With B3LYP-D4/C-PCM with 12 explicit outer waters, we obtain for aqueous [Ga(HO2)3(H2O)2] (trigonal bipyramidal, singlet, ligand bound by 3 O, protonated at O ×3; ligand, in any protonation state: peroxide) a mean bond length from Ga to the ligand's O of 1.908 Å, a mean bond length from Ga to water of 2.026 Å, a number of hydrogen bonds donated to the outer waters of 5 and a number of hydrogen bonds accepted from the outer waters of 6.